chalcopyrite CaGeN2 by QSGW with the vertex => QP energy gap at the vertex-corrected QSGW level 4.73 eV, vertex-corrected QSGW direct band gap 4.73 eV
Ba4NiAu (Pmc2_1, No. 26), wavelength: 633, thickness: 10 by PBEsol => mean absorption cross section per unit volume of a small sphere in water at wavelengths from 400 to 700 nm 33.1 μm² per μm³, mean absorption cross section per unit volume of a small sphere in water at wavelengths from 700 to 1350 nm 7.5 μm² per μm³, ⟨ε2^inter⟩ (λ = 800–2500 nm) 28.7
Hg3TaClF5 (Cm, No. 8) by r²SCAN+rVV10 => optical transmission window width above the lowest-energy plasmon 1.38 eV, hyperbolic window width ΔE 3.42 eV, metric chroma (C*) 5, CIE L* 73, a* (+ red, − green) 2, CIE 1976 colour parameter b* 5
YAgS2 (I4_1md, No. 109) by r²SCAN => high-frequency dielectric constant 6.94